Sr3CaPd4Ag4 in Pmm2; DFT-PBEsol; bulk modulus K: 79 GPa
Nb2Cr3C2 in C2/m; PET-OMat-S (machine-learned potential); bulk modulus K: 271 GPa
Ti4WGe3 in I4/mcm; DFT-PBEsol; bulk modulus K: 167 GPa
Au2ZnAl2 in Pmmn; PET-MAD-S 1.6 (machine-learned potential); bulk modulus K: 106 GPa